Computed values

[DFT-r2SCAN] V₂SnC MAX phase (remark: the magnetic order is undecided): largest atom-resolved magnetic moment = 0.31 μ_B, μ_0M = 0.00 T, magnitude of the spin polarization at the Fermi level = 0.00 %, ferromagnetic stabilization energy relative to the lowest competing magnetic order = -1 meV per magnetic atom
[r2SCAN+rVV10] Al6Sb4Te3 (space group Imm2), (100) surface: surface energy per unit area = 0.65 J/m2
[DFT-HSE06] La₄YbSi₃O₁₃ (space group No. 173), temperature: 300: maximum directional lattice thermal conductivity κ_lat at room temperature with the HSE06 hybrid functional = 1.69 W/(m·K), mean lattice contribution to the thermal conductivity at room temperature with all elements monoisotopic (Boltzmann equation, HSE06) = 1.44 W/(m·K), relative weight of the four-phonon channel in the scattering of phonons that carry heat, from HSE06-based Boltzmann transport at room temperature = 19.9 %, cutoff MFP giving half of the total lattice thermal conductivity at room temperature by the BTE with the HSE06 hybrid functional = 16.7 nm, κ_L along a at room temperature (HSE06, BTE) = 1.30 W/(m·K), lattice thermal conductivity κ_b at room temperature from HSE06 BTE calculations = 1.30 W/(m·K)
[DFT-r2SCAN] Cu₂CdSiTeS₃ (space group No. 8), (111) slab: surface energy per unit area = 0.41 J/m2
[r2SCAN+rVV10] Ta₄C₃P (space group No. 194): modulus of rigidity = 198 GPa, E = 486 GPa
[DFT-r2SCAN] mercury cadmium iodide (HgCdI₄) (space group No. 2): theoretical energy band gap = 2.12 eV
[DFT-r2SCAN] platinum sulfide (PtS) (space group No. 84), (120) slab: surface energy per unit area = 1.09 J/m2
[r2SCAN+U] manganese platinum oxide (MnPtO₄) (space group No. 18): theoretical energy band gap = 0.42 eV
[DFT-r2SCAN] platinum titanium oxide (PtTiO₄) (space group No. 65), temperature: 300: largest eigenvalue of κ_lat (r2SCAN, phonon BTE, T = 300 K) = 36.88 W/(m·K), κ_L (avg., isotopically pure, 300 K, r2SCAN-BTE) = 20.73 W/(m·K), 4-phonon to total scattering rate ratio for heat-carrying modes (phonon BTE, r2SCAN, 300 K) = 12.6 %, phonon mean-free-path at a normalised accumulated thermal conductivity of 0.5 at room temperature (Peierls–Boltzmann equation, r²SCAN) = 37.2 nm, r2SCAN phonon thermal conductivity in the a direction at room temperature from Boltzmann transport theory = 12.62 W/(m·K), b-axis κ_l at room temperature obtained by solving the BTE with the r²SCAN functional = 12.25 W/(m·K)
[r2SCAN+U] Ni₃Pt₃Rh₄Ir₂O₁₈ (space group No. 143): energy above the convex hull of competing phases = 120 meV per atom
[r2SCAN+rVV10] MoTeSe (space group No. 160): formation enthalpy = -0.51 eV atom⁻¹
[r2SCAN+rVV10] K₄Hf₂(O₂)F₁₀ (space group No. 58): K_0 = 48 GPa
[r2SCAN+rVV10] Ga₁₅P₅Se₁₁ (space group No. 8): K_0 = 42 GPa
[DFT-r2SCAN] Lu2IBr5 (space group C2): volume per atom = 47.9 A^3/atom
[DD-RSH-CAM] ScBO₃ (space group No. 63): theoretical difference between the lowest direct and fundamental band gaps (E_dir − E_g) in DD-RSH-CAM = 0.04 eV
[r2SCAN+rVV10] Rb-Sr-Sn-Bi compound Rb₄Sr₂₈Sn₁₁Bi₂₈ (space group No. 195): K_0 = 28 GPa
[DFT-r2SCAN] Lu2ScAlO6 (space group P21/c): K_0 = 202 GPa
[DFT-r2SCAN] chromium technetium carbide (Cr₃Tc₂C₄) (space group No. 194), (0001) slab, spin-paired calculation: surface energy per unit area = 3.17 J/m2
[r2SCAN+rVV10] NaB7PO2N7F2 (space group P-1): net magnetization = 0.00 μ_B/atom
[Boltzmann equation in r2SCAN, with O's mass set to 8] Al₂SiO₅ (space group No. 141), temperature: 300, mass of: O, mass: 8.0: share of κ_lat due to interband phonon tunnelling at room temperature (r2SCAN, Boltzmann equation, mass substitution on one element) = 4.07 %, four-phonon contribution to the total scattering rate of heat-carrying phonons at room temperature with one element's mass modified (BTE, r2SCAN) = 6.6 %, κ-weighted median phonon MFP at room temperature with mass substitution on one element (Boltzmann transport, r2SCAN meta-GGA) = 36.1 nm, BTE-calculated LTC along the a axis at room temperature using r2SCAN with one element assigned a different mass = 28.18 W/(m·K), b-direction κ_ph at room temperature from the Peierls–Boltzmann equation at the r²SCAN level, with one element assigned a different atomic mass = 28.18 W/(m·K), lattice thermal conductivity along the c axis at room temperature (BTE, r2SCAN, one element's mass modified) = 10.99 W/(m·K)
[DFT-PBEsol] tantalum rhenium nickel boride (TaReNiB₂) (space group No. 44): K_0 = 328 GPa
[DFT-HSE06] CaScZnGaAs₂O₂ (space group No. 160), carriers: electrons: minimum eigenvalue of the electron effective mass tensor at the HSE06 level = 0.32 m_0, HSE06 conduction-band effective mass in the heavy-mass direction = 3.48 m_0, assured m*_DOS,e (HSE06) = 1.65 m_0, electron Fermi-surface complexity factor calculated with the HSE06 hybrid functional = 7, assured electron complexity factor (HSE06) = 7, smallest HSE06 direct gap between the first and second conduction bands near the band edge = 0.74 eV
[DFT-r2SCAN] tin bismuth arsenide (SnBi₄As₃) (space group No. 160): volume per atom = 31.2 A^3/atom
[r2SCAN+rVV10] BaSnO₂S (space group No. 123): net magnetization = 0.00 μ_B/atom